Simulation summary

Q: What does transition-state theory on PBE0-D3(BJ) give for the gas-phase reaction Ti(tBu)Cl3 → TiHCl3 + Me2C=CH2 (remark: not checked against measurements; the saddle lies below the separated products)?
A: The log10 of the high-pressure rate constant in s⁻¹ (200 °C) is -2.2, the log10 of the high-pressure rate constant in s⁻¹ (300 °C) is 0.5 and the log10 of the high-pressure rate constant in s⁻¹ (400 °C) is 2.4.